Computed values

crystal  space group  theory  volume [Å³ per atom]
Ir2 Pd1 Y4  C2/m  PET-OMat-S (machine-learned potential)  23.1